Calculated properties

Calculations on the trigonal BaRu2O6 (10-12) surface (P-31m) with r2SCAN yield a surface energy γ of 0.77 J m-2. Calculations on the (010) surface of PrOs4Si2 (Cmmm) with r2SCAN yield a surface energy γ of 1.60 J m-2. With r2SCAN, we obtain for the trigonal Cs2GeH3 (0001) surface (P3m1) a surface energy γ of 0.11 J m-2. Calculations on the (110) surface of Pt3O4 (Pm-3n) with r2SCAN yield a surface energy γ of 1.56 J m-2. Calculations on the orthorhombic SnGeS2 (120) surface (Pmn21) with r2SCAN+rVV10 yield a surface energy γ of 0.44 J m-2. With r2SCAN, we obtain for the (011) surface of Cu2SiTe3 (Pnma) a surface energy γ of 0.28 J m-2. Calculations on the (110) surface of Cs4Si4Te3Se7 (P213) with r2SCAN+rVV10 yield a surface energy γ of 0.20 J m-2. Calculations on the orthorhombic Li2Pd2H3 (201) surface (Cmmm) with r2SCAN yield a surface energy γ of 0.85 J m-2.